## amorphous InGaZnO4 of low density (4.75 g/cm³), H atom (neighbours Ga at 1.54 Å (which has 3 O); nearest O at 2.80 and 2.81 Å) at interstitial H (charge -1; as H on metal; nearest metals Ga at 1.5 Å, Ga at 3.6 Å, Ga at 3.6 Å and Zn at 3.9 Å)
LAK on r2SCAN geometries results
remark: such values missed their lab check, which had only other elements; a learned potential made the glass; usually not the lowest form at this charge
²H quadrupolar coupling constant (C_Q): 0.082 MHz
η (EFG): 0.02